Calculated properties

Within the study of doping limits (r2SCAN+rVV10, against HSE06's band edges), kesterite copper magnesium tin selenide is found to have an upper limit of the Fermi level under n-type doping, measured down from the CBM of 0.36 eV and a p-type Fermi level limit above Ev of 0.16 eV.

monoclinic Cu₂Al₂SeS₃ [C2] was studied in the study of doping limits (r2SCAN, against HSE06's band edges), where its upper limit of the Fermi level under n-type doping, measured down from the CBM equals 1.32 eV, its p-type Fermi level limit above Ev equals -0.10 eV and its max(n-type doping limit below CBM, p-type doping limit above VBM) equals 1.32 eV.

Within the study of doping limits (r2SCAN, against HSE06's band edges), hexagonal BaSm₄Si₃O₁₂Se [P6̄] is found to have an upper limit of the Fermi level under n-type doping, measured down from the CBM of 1.06 eV.

LiLa(CN2)2 [P21/m] was studied in the study of doping limits (r2SCAN, against HSE06's band edges), where its upper limit of the Fermi level under n-type doping, measured down from the CBM equals 0.43 eV, its p-type Fermi level limit above Ev equals 1.92 eV and its max(n-type doping limit below CBM, p-type doping limit above VBM) equals 1.92 eV.

Li2In2SiS6 [Cc] was studied in the study of doping limits (r2SCAN, against HSE06's band edges), where its upper limit of the Fermi level under n-type doping, measured down from the CBM equals 0.33 eV and its p-type Fermi level limit above Ev equals 0.93 eV.

Within the study of doping limits (r2SCAN+rVV10, against HSE06's band edges), trigonal Sn₂Sb₂Te₄S [P3̄m1] is found to have an upper limit of the Fermi level under n-type doping, measured down from the CBM of 0.42 eV and a p-type Fermi level limit above Ev of -0.33 eV.

Within the study of doping limits (r2SCAN, against HSE06's band edges), Ga4GeC4 [P63mc] is found to have an upper limit of the Fermi level under n-type doping, measured down from the CBM of 1.25 eV and a p-type Fermi level limit above Ev of 0.08 eV.

Within the study of doping limits (r2SCAN+rVV10, against HSE06's band edges), tetragonal Ba₃ZnON₂ [P4/mmm] is found to have an upper limit of the Fermi level under n-type doping, measured down from the CBM of 0.09 eV, a p-type Fermi level limit above Ev of 0.83 eV and a doping limit (lesser of n-type and p-type) of 0.09 eV.

Within the study of doping limits (r2SCAN+rVV10, against HSE06's band edges), zinc-blende beryllium telluride is found to have an upper limit of the Fermi level under n-type doping, measured down from the CBM of 0.62 eV and a p-type Fermi level limit above Ev of -1.00 eV.

Within the study of doping limits (r2SCAN+rVV10, against HSE06's band edges), rhombohedral BaGe₇P₁₂ [R3̄] is found to have an upper limit of the Fermi level under n-type doping, measured down from the CBM of 0.12 eV and a p-type Fermi level limit above Ev of 0.14 eV.

beta-silicon triboride was studied in the study of doping limits (r2SCAN, against HSE06's band edges), where its upper limit of the Fermi level under n-type doping, measured down from the CBM equals -0.41 eV, its p-type Fermi level limit above Ev equals -0.09 eV and its doping limit (lesser of n-type and p-type) equals -0.41 eV.

Within the study of doping limits (r2SCAN, against HSE06's band edges), monoclinic SrMg₂Ga₂N₄ [Cm] is found to have an upper limit of the Fermi level under n-type doping, measured down from the CBM of 0.99 eV and a p-type Fermi level limit above Ev of 1.45 eV.

rhombohedral ZnBeS₂ [R3m] was studied in the study of doping limits (r2SCAN, against HSE06's band edges), where its upper limit of the Fermi level under n-type doping, measured down from the CBM equals 0.89 eV.

tetradymite (Bi₁₄Te₁₃S₈) was studied in the study of doping limits (r2SCAN+rVV10, against HSE06's band edges), where its upper limit of the Fermi level under n-type doping, measured down from the CBM equals -0.23 eV.

tetragonal Zn₅In₂S₈ [I4̄m2] was studied in the study of doping limits (r2SCAN, against HSE06's band edges), where its upper limit of the Fermi level under n-type doping, measured down from the CBM equals 0.31 eV and its p-type Fermi level limit above Ev equals 1.02 eV.

Li3NbO4 [I-43m] was studied in the study of doping limits (r2SCAN, against HSE06's band edges), where its upper limit of the Fermi level under n-type doping, measured down from the CBM equals 0.12 eV and its p-type Fermi level limit above Ev equals 1.36 eV.

Within the study of doping limits (r2SCAN, against HSE06's band edges), orthorhombic PbGeS₂ [Pmc2₁] is found to have an upper limit of the Fermi level under n-type doping, measured down from the CBM of 0.40 eV.

CuHg2GaSe4 [I-42m] was studied in the study of doping limits (r2SCAN+rVV10, against HSE06's band edges), where its upper limit of the Fermi level under n-type doping, measured down from the CBM equals -0.26 eV, its p-type Fermi level limit above Ev equals 0.20 eV and its doping limit (lesser of n-type and p-type) equals -0.26 eV.

trigonal GST-147 was studied in the study of doping limits (r2SCAN+rVV10, against HSE06's band edges), where its upper limit of the Fermi level under n-type doping, measured down from the CBM equals 0.532 eV and its p-type Fermi level limit above Ev equals -0.08 eV.

cubic Mg₃SbN [Pm3̄m] was studied in the study of doping limits (r2SCAN, against HSE06's band edges), where its upper limit of the Fermi level under n-type doping, measured down from the CBM equals -0.421 eV and its p-type Fermi level limit above Ev equals -0.32 eV.

Within the study of doping limits (r2SCAN, against HSE06's band edges), Ca(N3)2 [Fddd] is found to have an upper limit of the Fermi level under n-type doping, measured down from the CBM of -0.06 eV and a p-type Fermi level limit above Ev of 2.86 eV.

Within the study of doping limits (r2SCAN+rVV10, against HSE06's band edges), trigonal Ge₃Te₂Se [P3̄m1] is found to have an upper limit of the Fermi level under n-type doping, measured down from the CBM of 0.508 eV and a p-type Fermi level limit above Ev of -0.78 eV.

rhombohedral TlNdTe₂ [R3̄m] was studied in the study of doping limits (r2SCAN+rVV10, against HSE06's band edges), where its upper limit of the Fermi level under n-type doping, measured down from the CBM equals 0.13 eV and its p-type Fermi level limit above Ev equals -0.67 eV.

Within the study of doping limits (r2SCAN+rVV10, against HSE06's band edges), tetragonal BaAl₂Te₄ [P4/nbm] is found to have an upper limit of the Fermi level under n-type doping, measured down from the CBM of -0.13 eV, a p-type Fermi level limit above Ev of 0.11 eV and a doping limit (lesser of n-type and p-type) of -0.13 eV.